First-principles data

Within PET-OMat-S (machine-learned potential), Zr5TiZn2In4 (space group I4/mmm) is found to have a polycrystalline shear modulus in the Voigt-Reuss-Hill approximation of 37.53 GPa, a Young's modulus E in the Hill approximation of 99.12 GPa, a maximum phonon frequency at Γ (simulation cell) of 219.3 cm-1, an enthalpy of mixing ΔH<sub>mix</sub> from the P4/mmm end members Zr<sub>3</sub>ZnIn<sub>2</sub> and Ti<sub>3</sub>ZnIn<sub>2</sub> of 4.316 meV per atom, a ν<sub>VRH</sub> of 0.321 and a polycrystalline longitudinal sound velocity of 4.392 km/s. Within hybrid DFT (HSE06), Al<sub>3</sub>IrNi<sub>2</sub>Y<sub>3</sub> (space group P-62m, no. 189) (on the lattice of Y3IrPd2Al3) is found to have a computed band-gap energy of 0.00 eV. K6O2Se (space group P-31m) was studied in SevenNet-l3i5 (machine-learned potential), where its lowest optical phonon frequency at Γ (imaginary shown as negative) equals 73.01 cm-1. Within CHGNet 0.3.0 (machine-learned potential), LaMn<sub>2</sub>Si<sub>2</sub> (space group I4/mmm, no. 139) is found to have a lowest optical phonon frequency at Γ (imaginary shown as negative) of 97.32 cm-1. Within DFT (PBEsol), BaLaSn<sub>2</sub>Zn<sub>2</sub> (space group P-3m1, no. 164) is found to have a resistivity ρ at 300 K of 96.7 μΩ-cm. ZrTiPt2Cu2In2 (space group P-4m2) was studied in MACE-MPA-0 (machine-learned potential) (remark: without LO-TO splitting), where its highest-frequency Γ mode without LO–TO splitting equals 203 cm-1. Au<sub>2</sub>Cs<sub>2</sub>SeTe<sub>5</sub> (space group C2, no. 5) was studied in PET-OMat-S (machine-learned potential), where its polycrystalline shear modulus in the Voigt-Reuss-Hill approximation equals 4.01 GPa, its Young's modulus E in the Hill approximation equals 10.58 GPa, its maximum phonon frequency at Γ (simulation cell) equals 182.1 cm-1, its enthalpy of mixing ΔH<sub>mix</sub> from the C2/c end members CsAuSe<sub>3</sub> and CsAuTe<sub>3</sub> equals 4.98 meV per atom, its ν<sub>VRH</sub> equals 0.321 and its polycrystalline longitudinal sound velocity equals 1.625 km/s. Pt<sub>3</sub>S<sub>8</sub>Zr (space group P-3m1, no. 164) was studied in rVV10, where its volume per atom equals 20.4 Å³ per atom. Within DFT (PBEsol), Co<sub>2</sub>NiSc<sub>3</sub> (space group P4/mmm, no. 123) is found to have a net magnetic moment μ of 0.11 Bohr magnetons per atom. Within DFT (PBEsol), CaLaIr (space group I4mm) is found to have a lowest optical phonon frequency at Γ (imaginary shown as negative) of 75.81 cm-1, an e-ph resistivity at 300 K (I ∥ ab) of 26.64 μΩ-cm, a phonon resistivity ρ<sub>ph</sub> parallel to c at T = 300 K of 83.63 μΩ-cm, an electron-phonon coupling constant λ of 0.266 and an electronic MFP λ<sub>e</sub> (T = 300 K) of 10.60 nm. Cd<sub>5</sub>S<sub>3</sub>SeTe<sub>2</sub>Zn (space group Cm, no. 8) (-3% biaxial strain in the (010) plane, other dimensions held) was studied in hybrid DFT (HSE06), where its computed band-gap energy equals 1.62 eV. BiF<sub>6</sub>HgNa (space group P3, no. 143) was studied in vdW-DF3-opt1, where its m<sub>h</sub>* (harmonic average over directions) equals 2.005 m_e. InCdBiCl6 (space group P312) was studied in DFT (PBEsol), where its m<sub>h</sub>* (harmonic average over directions) equals 0.785 m_e, its polycrystalline shear modulus in the Voigt-Reuss-Hill approximation equals 5.55 GPa, its Young's modulus E in the Hill approximation equals 15.03 GPa, its elastic stiffness coefficient c<sub>11</sub> equals 32.19 GPa and its elastic stiffness coefficient c<sub>12</sub> equals 19.90 GPa. Within DFT (r2SCAN), Al3InSi2S2 (space group C2) is found to have a maximum phonon frequency at Γ (simulation cell) of 474.3 cm-1 and an enthalpy of mixing ΔH<sub>mix</sub> from the I-42d end members Al<sub>2</sub>SiS and In<sub>2</sub>SiS of -4.358 meV per atom. Within DFT (r2SCAN), Ge<sub>2</sub>S<sub>7</sub>Sc<sub>2</sub> (space group C2/m, no. 12) is found to have a density of 2.981 g cm⁻³, an avg. NN distance r<sub>NN</sub> of 2.270 Å, a lattice parameter a of 8.451 Å, a unit-cell parameter b of 10.52 Å, a c of 5.904 Å and a conventional unit cell angle β of 102.7 deg. Within LAK, In<sub>3</sub>PSb<sub>2</sub> (space group P3m1, no. 156) (remark: doubtful: it includes the strain energy of another functional's geometry) is found to have an E<sub>form</sub> of -0.30 eV per atom. ordered Mg<sub>0.5</sub>Zn<sub>0.5</sub>Te (space group I-42d, no. 122) (-1% biaxial strain in the (110) plane) was studied in DFT (r2SCAN), where its lowest optical phonon frequency at Γ (imaginary shown as negative) equals 56.30 cm-1. Within PET-OMat-S (machine-learned potential), CaCu<sub>2</sub>Ni (space group R3m, no. 160) is found to have a volume per atom of 17.7 Å³ per atom. ScCo2Pb (space group Fm-3m) was studied in DFT (r2SCAN), where its E<sub>form</sub> equals -0.10 eV per atom. Nb6IrNi (space group Pm-3) was studied in MACE-MPA-0 (machine-learned potential), where its lowest optical phonon frequency at Γ (imaginary shown as negative) equals 76.27 cm-1. Within DFT (PBEsol), Mg3Hg2O5 (space group R-3m) (remark: doubtful) is found to have a m<sub>h</sub>* (harmonic average over directions) of 1.014 m_e. Within HISS, AgCuInSc (space group F-43m, no. 216) is found to have a computed band-gap energy of 0.00 eV. CsGeSb (space group P3m1, no. 156) was studied in BEEF-vdW, where its elastic stiffness coefficient c<sub>44</sub> equals 14.77 GPa, its ν<sub>VRH</sub> equals 0.253, its polycrystalline longitudinal sound velocity equals 2.874 km/s, its aggregate shear-wave velocity V<sub>S</sub> equals 1.654 km/s and its Debye temperature from elastic constants equals 162.0 K. Within DFT (LDA), In2GaAlSe4 (space group C2) is found to have a volume per atom of 25.7 Å³ per atom.